{"compound": "CdY2Li2Te5", "space_group": "R3m", "method": "DFT-HSE06", "ΔHf [eV/atom]": -1.31}
{"compound": "SrSb", "space_group": "P63/mmc", "method": "r2SCAN, harmonic", "r2SCAN wavenumber of the lowest Γ-point optical phonon (negative when imaginary) [cm-1]": -128, "largest vibrational wavenumber at the Brillouin-zone centre (r2SCAN, LO shift omitted) [cm-1]": 136, "DFT (r2SCAN) frequency of the lowest-lying period-doubling lattice mode (imaginary taken as negative) [cm-1]": -133, "r2SCAN most negative phonon frequency (0 if no imaginary modes) [cm-1]": -133, "upper limit of the r2SCAN phonon spectrum [cm-1]": 141}
{"compound": "AuYSrTe3", "space_group": "Cmcm", "method": "r2SCAN+rVV10", "volume [Å³/atom]": 30.1}
{"compound": "Mn3YLa2O9", "space_group": "Pnma", "method": "DFT-HSE06", "HSE06 band gap [eV]": 1.36}
{"compound": "dilithium tetrachlorocuprate", "space_group": "C2/m", "method": "DFT-r2SCAN", "q_Bader(Cl) [e]": -0.71}
{"compound": "NaKF2", "space_group": "Pnma", "method": "DFT-r2SCAN", "volume [Å³/atom]": 15.7}
{"compound": "IrTeI", "space_group": "F-43m", "method": "r2SCAN+D3", "density [g/cm³]": 8.42, "decomposition energy ΔEd (compound minus competing phases) [meV atom⁻¹]": 40}
{"compound": "Al6ZnNbTi2", "space_group": "Cmmm", "system": "spin-unpolarized", "method": "DFT-r2SCAN", "shear modulus [GPa]": 84, "Young's modulus (Y) [GPa]": 205}
{"compound": "RbVC2O6", "space_group": "R-3m", "method": "r2SCAN+rVV10", "largest atomic magnetic moment [μ_B]": 1.52, "Js [T]": 0.00}
{"compound": "WMnO3F3", "space_group": "P1", "method": "PET-OMat", "thermal pressure coefficient at room temperature from a machine-learning potential [MPa/K]": 1.33}
{"compound": "EuLiP", "space_group": "P63/mmc", "method": "DFT-PBE", "density [g/cm³]": 5.16, "decomposition energy ΔEd (compound minus competing phases) [meV atom⁻¹]": -35, "crystal binding energy relative to isolated atoms [eV/atom]": 3.38, "electronic DOS g(EF) [per eV per atom]": 0.33}
{"compound": "Fe2Co2Cs4O9", "space_group": "C2", "method": "r2SCAN+rVV10", "density [g/cm³]": 4.30, "crystal binding energy relative to isolated atoms [eV/atom]": 4.45}
{"compound": "SrCa", "space_group": "Fd-3m", "method": "DFT-r2SCAN", "volume [Å³/atom]": 49.1}
{"compound": "FeMn5P3", "space_group": "Ama2", "method": "DFT-PBE", "ΔHf [eV/atom]": -0.47}
{"compound": "Ag3Rb3Sb2", "space_group": "R-3m", "method": "r2SCAN+rVV10", "magnetization M [μ_B/atom]": 0.00}
{"compound": "NaNdC2O6", "space_group": "Pmc21", "method": "DFT-PBE", "remark": "4f levels left out", "calculated Eg [eV]": 4.70}
{"compound": "TaHgO3", "space_group": "P-31m", "method": "DFT-r2SCAN", "calculated minimum vertical gap between the valence and conduction bands [eV]": 2.76}
{"compound": "Al2BaPo4", "space_group": "P4/nbm", "method": "DFT-HSE06", "calculated Eg [eV]": 1.52}
{"compound": "NaTi2Cl6", "space_group": "R3", "method": "r2SCAN+U+rVV10", "remark": "the magnetic order is undecided", "magnetization M [μ_B/atom]": 0.33}
{"compound": "GeSi2O6", "space_group": "I-42d", "method": "DFT-PBE", "ΔHf [eV/atom]": -2.37}
{"compound": "AgYS2", "space_group": "I41md", "method": "DFT-HSE06", "calculated Eg [eV]": 1.89}
{"compound": "Cu2MgZrO4", "space_group": "C2/m", "method": "r2SCANh", "volume [Å³/atom]": 12.6}
{"compound": "VLi4O4F", "space_group": "Cc", "method": "DFT-PBE", "volume [Å³/atom]": 10.8}
{"compound": "cesium hexachloroniobate(V)", "space_group": "R-3m", "method": "DFT-HSE06", "calculated minimum vertical gap between the valence and conduction bands [eV]": 3.21}
{"compound": "PbZr2C", "space_group": "P63/mmc", "method": "DFT-r2SCAN", "volume [Å³/atom]": 18.7}
{"compound": "LiV4O8", "space_group": "I-4m2", "system": "no spin", "method": "DFT-r2SCAN", "ΔHf [eV/atom]": -2.46}
{"compound": "Bi2EuO4Cl", "space_group": "P4/mmm", "method": "DFT-PBE", "magnetization M [μ_B/atom]": 0.00}
{"compound": "WNi3Sm4O12", "space_group": "P-1", "method": "DFT-HSE06", "density [g/cm³]": 8.05, "decomposition energy ΔEd (compound minus competing phases) [meV atom⁻¹]": 30}
{"compound": "Os2ErSi2", "space_group": "I4/mmm", "method": "DFT-r2SCAN", "ΔHf [eV/atom]": -0.78}
{"compound": "TbOH", "space_group": "F-43m", "method": "DFT-PBE", "remark": "4f moments left out", "magnetization M [μ_B/atom]": 0.00}
{"compound": "BaGdAuSe3", "space_group": "Cmcm", "method": "DFT-r2SCAN", "density [g/cm³]": 7.39, "decomposition energy ΔEd (compound minus competing phases) [meV atom⁻¹]": 15, "crystal binding energy relative to isolated atoms [eV/atom]": 4.58}
{"compound": "Tc2LaNaO6", "space_group": "R32", "method": "DFT-r2SCAN", "volume [Å³/atom]": 11.9}